DFT results

## MgZnHfTiN4 [P2/m], +2.4% biaxial strain in the (001) plane
r²SCAN results
computed bandgap: 1.09 eV